Simulation summary

Task: estimate the DFT (r2SCAN) result for Ca<sub>Si</sub> in zinc-blende GeSi (space group F-43m) (ordered structure, charge state -2, off-center Ca).
Answer: displacement of Ca from the lattice site 0.94 Å

Q: What does DFT (r2SCAN) give for Ca<sub>Ga</sub> in ZnInGaO<sub>4</sub> (space group R3m) (ordered host, defect in charge state -1)?
A: The displacement of Ca from the lattice site is 0.06 Å.

Task: estimate the DFT (r2SCAN) result for Ca<sub>Si</sub> in 4H-SiC (4H polytype, quasicubic silicon site, -2 charge state).
Answer: displacement of Ca from the lattice site 0.05 Å